Simulation summary

wurtz-stannite Cu2HgS4Si by r²SCAN => hydrogenic donor binding energy 20.0 meV, hydrogenic donor radius 29.2 angstrom, total (electronic + ionic) dielectric constant ε0 for screening of a point charge 12.4
K2SnBr6 (P21/c) by HSE => calculated energy gap 2.82 eV
triclinic ordered GdGa0.875Al0.125O3 (P-1, no. 2) by r²SCAN (remark: the magnetic order is undecided) => magnetic moment per atom 0.00 μ_B/atom
Lu3CuO6 (P-1), element: Cu by PBEsol+U+V (U and V by linear response) => largest magnetic moment on any atom calculated with PBEsol+U+V 0.00 μ_B
KZnAs (P63/mmc) by HSE => calculated energy gap 1.24 eV
CuIn2AsTe2 (I-4m2) by r²SCAN => rigidity modulus 24 GPa, Young's modulus 62 GPa
monoclinic O6RuScSr2 (C2/m, no. 12) by r²SCAN+rVV10 => electron band mass 0.77 m_0
orthorhombic GeRh5V2 (Pbam, no. 55) by r²SCAN => site magnetic moment (max.) 1.17 μ_B, μ_0M_s 0.00 T, Fermi-level spin polarization magnitude 0.00 %, energy change from FM to the most stable non-FM ordering -4 meV per magnetic atom